Computed values

| Crystal | Space group | Case | Theory | Remark | Result |
|---|---|---|---|---|---|
| Hf3TaS5Te3 | P3m1, #156 | - | r²SCAN+rVV10 | - | mean atomic volume 25 Å³/atom |
| C9H5N | P-1, #2 | - | HISS | - | theoretical bandgap 4.2 eV |
| lead tin zirconium oxide (Pb2SnZr3O9) | Cmmm, #65 | - | DFT (r2SCAN) | - | theoretical bandgap 2.5 eV |
| CoPd intermetallic | R-3m, #166 | pressurized to 9 GPa | MACE-MPA-0 (machine-learned potential) | - | mean atomic volume 13 Å³/atom |
| Cr3Co intermetallic | Pm-3n, #223 | +1.6% uniaxial strain parallel to [001] | DFT (PBEsol) | - | total magnetic moment per atom 0.3 μB per atom |
| Sr3NiN2O | P4/mmm, #123 | biaxial ε∥ = +1.5%, (001) plane | DFT (PBEsol) | doubtful: the gap is so narrow that the bands may be inverted | conduction-band effective mass 2.85 m_e |
| Cu2MgGeS2Te2 | C2, #5 | - | SevenNet-l3i5 (machine-learned potential) | without LO-TO splitting | highest phonon wavenumber at q = 0 (without LO–TO splitting) 339 cm^-1 |
| W2MoSe4Te2 | P3m1, #156 | biaxial ε∥ = +0.75%, (0001) plane | SCAN | - | directionally averaged hole effective mass (harmonic mean) 0.778 m_e |
| TaOF2 | P4/mmm, #123 | - | hybrid DFT (HSE06) | - | theoretical bandgap 0.0 eV |
| ordered Hf2.5Zr0.5Se4 | P1, #1 | - | PET-MAD-S 1.6 (machine-learned potential) | - | mean atomic volume 22 Å³/atom |
| Ba2Cu4Sn3Bi intermetallic | P-4m2, #115 | biaxial ε∥ = +2%, (100) plane | DFT (PBEsol) | doubtful | density of states within about 0.2 eV of the Fermi energy 0.535 states/eV per atom |
| GeSi5 | C222, #21 | biaxial ε∥ = +1.5%, (001) plane | GFN1-xTB (tight binding) | doubtful | conduction-band effective mass 0.34 m_e |